Sc₄Pt₄Sb₃Te (P-43m, no. 215) by r2SCAN -> calculated band gap 0.00 eV
In4Se2S3 (C2/m) by r2SCAN+rVV10 -> calculated band gap 0.00 eV